Simulation summary

With PBEsol, we obtain for InAlPBi in R3m (-1.5% biaxial strain in the (0001) plane) a volume of 27.8 A^3/atom.
Calculations on Na2CaOF2 in P4/mmm with PBE yield a calculated minimum vertical band gap of 2.190 eV.
Calculations on In3Sb in Pmm2, orthorhombic (biaxial ε∥ = -1.2%, (100) plane) with LDA yield an a-axis length of 3.135 angstrom, a lattice constant b of 5.293 angstrom, a c of 6.006 angstrom, a calculated density of 7.767 g/cm^3, a ⟨dNN⟩ of 3.135 angstrom and a minimum first-shell distance around In of 3.135 angstrom.
Calculations on MgH2 in Pa-3, cubic with PBEsol yield an energy relative to the rutile phase of 17.73 meV/atom.